First-principles data

ordered Ga0.875Al0.125Sb (space group F-43m), temperature: 600 K; r2SCAN+rVV10; median mean free path of heat carriers: 280 nm; median speed of heat-carrying phonons: 2.3 km/s; thermal-conductivity-weighted median phonon lifetime: 160 ps
Ga2SnTe (gallium tin telluride) (space group I-42d); r2SCAN+rVV10 and r2SCAN; max. thickness-shear k²: 2.4 %; highest e31,f under substrate clamping: 0.37 C m⁻²; maximum harvesting FOM (e31,f)²/(ε_0ε_r): 0.8 GPa
MoP2O8 (space group P21212); r2SCAN and r2SCAN+rVV10; index of refraction for a-polarized light: 1.712; index of refraction for b-polarized light: 1.771; n (E ∥ c): 1.686
Cd3Hg2SeS4 (space group I-4m2); r2SCAN and r2SCAN+rVV10; static dielectric constant: 13.8
CdC2H3PO3·H2O (space group Pmn21), free carriers (electrons); HSE06 with spin–orbit coupling; maximum PF/τ at 300 K with a Seebeck coefficient of at least 100 μV/K in magnitude: 7.6 ×10¹⁰ W/(m K² s)
MgFeCrO4 (space group P4122), at 300 K; r2SCAN+U; phonon frequency below which 50% of the heat is carried: 75 1/cm; phonon frequency below which 90% of the heat is carried: 136 1/cm
Cs2KAl3F12 (space group R-3m), holes; HSE06 with spin–orbit coupling (remark: The holes are so heavy that they may hop rather than move in bands, which the calculation assumes); Seebeck coefficient at 600 K and a carrier concentration of 1e+18 cm⁻³: 901 μV/K; Seebeck coefficient at 600 K and a carrier concentration of 1e+19 cm⁻³: 702 μV/K; Seebeck coefficient at 600 K and a carrier concentration of 1e+20 cm⁻³: 504 μV/K; Seebeck coefficient at 600 K and a carrier concentration of 1e+21 cm⁻³: 304 μV/K
ScIr3Si7 (scandium iridium silicide) (space group R-3c), free carriers (electrons); r2SCAN with spin–orbit coupling (remark: The undoped crystal's own electrons and holes change the coefficient by 10 μV/K or more up to 10²⁰ per cm³ at 300 K, up to 10²¹ at 600 K and up to 10²¹ at 900 K, and the second set's often at heavier doping and lower temperature too. Those values hang on the overlap, and on giving electrons and holes the same relaxation time. HSE06 gives these bands no gap); Seebeck coefficient at 600 K and a carrier concentration of 1e+18 cm⁻³: -41 μV/K; Seebeck coefficient at 600 K and a carrier concentration of 1e+19 cm⁻³: -43 μV/K; Seebeck coefficient at 600 K and a carrier concentration of 1e+20 cm⁻³: -62 μV/K; Seebeck coefficient at 600 K and a carrier concentration of 1e+21 cm⁻³: -63 μV/K